Within GGA-PBEsol, Ag₄Se₄Ti [No. 121] is found to have an effective mass of electrons of 0.58 m₀.
Within GGA-PBEsol, SnGeSi2O8 [Pm] (2 + 2 superlattice) is found to have an effective mass of electrons of 0.33 m₀.